{"formula": "NiCo₃Fe₃", "sg": "Fmm2", "xc": "PBEsol", "net moment [μB per atom]": 1.81}
{"formula": "Au₄VHf", "sg": "P4/mmm", "xc": "HSE06", "net moment [μB per atom]": 0.37}
{"formula": "Ni₃Pt₂Co₂", "sg": "R-3m", "xc": "PBEsol", "net moment [μB per atom]": 0.85}
{"formula": "MnPt2Al", "sg": "P4/mmm", "xc": "r2SCAN", "remark": "not the ground state", "net moment [μB per atom]": 1.13}
{"formula": "RuVBaO₆", "sg": "P312", "xc": "HSE12", "remark": "not the ground state", "net moment [μB per atom]": 0.33}
{"formula": "VNbO4", "sg": "I41/a", "case": "(001) surface, 10.1 Å film", "xc": "BEEF-vdW", "net moment [μB per atom]": 0.33}
{"formula": "Sn₂AgAuCo", "sg": "P3m1", "case": "(11-20) face, 6.5 Å film", "xc": "r2SCAN", "net moment [μB per atom]": 0.26}
{"formula": "AlFe₃Ge", "case": "thin film exposing the (10-11) face, about 8 Å thick (on the ordered crystal's own axes), with Zn for the outermost Al", "xc": "r2SCAN", "net moment [μB per atom]": 1.46}
{"formula": "SnAuU", "sg": "P6₃/mmc", "case": "(11-20) face, 10.0 Å film", "xc": "LDA", "net moment [μB per atom]": 0.94}
{"formula": "Pr₂S₂Te", "sg": "I4/mmm", "xc": "r2SCAN", "net moment [μB per atom]": 0.80}
{"formula": "CoFe₄", "sg": "Fmmm", "case": "(010) face, 7.9 Å film", "xc": "optB88-vdW", "net moment [μB per atom]": 2.34}
{"formula": "Ni2Co4PdPt", "sg": "Pm", "xc": "TM", "net moment [μB per atom]": 1.11}
{"formula": "MnHf₅Sb₂", "sg": "I4/mcm", "xc": "PBEsol", "net moment [μB per atom]": 0.09}
{"formula": "OsRuSrO₆", "sg": "P312", "case": "(11-20) face, 10.5 Å film", "xc": "mBEEF", "remark": "doubtful", "net moment [μB per atom]": 0.11}
{"formula": "Sn₂VTiS₈", "sg": "P2/m", "xc": "LDA", "net moment [μB per atom]": 0.06}
{"formula": "Fe5Si", "sg": "P4/mmm", "case": "(101) surface, 10.6 Å film", "xc": "mBEEF", "net moment [μB per atom]": 2.12}
{"formula": "Fe₆SiGe₂", "sg": "P-62m", "xc": "PBEsol", "net moment [μB per atom]": 1.32}
{"formula": "tetragonal molybdenum(IV) oxide", "case": "(110) face, 13.1 Å film", "xc": "HISS", "net moment [μB per atom]": 0.67}
{"formula": "AlCrTaC", "case": "thin film exposing the (10-10) face, about 8 Å thick (on the ordered crystal's own axes), with Si for the outermost Al", "xc": "r2SCAN", "net moment [μB per atom]": 0.42}
{"formula": "PtCo₈Ni₂", "sg": "C2/m", "xc": "HISS", "remark": "doubtful: the run may have ended in a false, metastable or unconverged electronic or spin state", "net moment [μB per atom]": 1.64}
{"formula": "Mg4NiO5", "sg": "C2/m", "case": "(100) surface, 17.1 Å film", "xc": "vdW-DF-cx", "net moment [μB per atom]": 0.20}
{"formula": "Ta3Mo2Fe", "sg": "P4/mmm", "case": "(110) surface, 6.7 Å film", "xc": "HSE06", "net moment [μB per atom]": 0.41}
{"formula": "Ru₂Pd₆Cr", "sg": "Immm", "xc": "MS-B86bl", "remark": "doubtful", "net moment [μB per atom]": 0.02}
{"formula": "Al₂Mn₄TiTa", "sg": "P4/mmm", "xc": "PBEsol", "net moment [μB per atom]": 0.62}
{"formula": "Ga₃Fe₂", "sg": "P-3m1", "case": "(0001) face, 14.6 Å film", "xc": "HSEsol", "net moment [μB per atom]": 1.07}
{"formula": "Sn₂Zn₂Eu", "sg": "P4/nmm", "case": "(100) face, 6.8 Å film", "xc": "HISS", "net moment [μB per atom]": 1.42}
{"formula": "V₃Mg₂O₈", "sg": "C2/m", "case": "(100) face, 9.8 Å film", "xc": "PBEsol", "net moment [μB per atom]": 0.23}
{"formula": "L12 GaPu₃", "case": "(311) face, 8.0 Å film", "xc": "PBEsol", "remark": "not the ground state", "net moment [μB per atom]": 4.30}
{"formula": "Co₄Fe₃Cr", "sg": "Fmm2", "xc": "PBEsol", "net moment [μB per atom]": 0.28}
{"formula": "Cu₃CaGe₄O₁₂", "sg": "Im-3", "xc": "r2SCAN", "net moment [μB per atom]": 0.15}
{"formula": "SnVTi₂", "sg": "P4/mmm", "case": "(110) face, 4.7 Å film", "xc": "LDA", "net moment [μB per atom]": 0.53}
{"formula": "AlNiPt₂Co₂", "case": "thin film exposing the (010) face, about 7 Å thick (on the ordered crystal's own axes)", "xc": "HSE06", "net moment [μB per atom]": 0.88}